* Fe2VTe4 [C2/m, no. 12]: r2SCAN second-order elastic constant C46 12.7 GPa
* SrLa5 [P4/mmm, no. 123]: r2SCAN hyperbolic window width 0.00 eV, interband ε2 averaged over 800–2500 nm 47
* Cu3MnSe2S2 [Cmm2, no. 35]: r2SCAN bulk elastic modulus 40 GPa
* K5AtO6 [C2/m, no. 12]: r2SCAN average Bader charge of K 0.83 e, average Bader charge of At 3.21 e, average Bader charge of O -1.23 e
* Sc3BS6 [Cmc2_1, no. 36]: r2SCAN shortest B–S bond length 1.93 angstrom, shortest Sc–S bond length 2.51 angstrom
* Ca3Pd2In9 [Immm, no. 71]: r2SCAN formation enthalpy -0.53 eV/atom
* CaCuScSeS2 [Cmcm, no. 63]: r2SCAN (remark: elastically unstable) second-order elastic constant C11 156 GPa, second-order elastic constant C12 40.0 GPa, second-order elastic constant C13 24.6 GPa, second-order elastic constant C22 98.6 GPa, second-order elastic constant C23 26.2 GPa, second-order elastic constant C33 107 GPa
* CaPtAl11 [C2/m, no. 12]: r2SCAN plasma frequency 6.11 eV, root-mean-square Fermi velocity 8.25 ×10⁵ m/s, interconnect figure of merit ρλ 11.7 ×10⁻¹⁶ Ω m², minimum plasma frequency 5.03 eV, highest plasma frequency ωp in any direction 7.23 eV, ρλ product along the best axis 8.63 ×10⁻¹⁶ Ω m²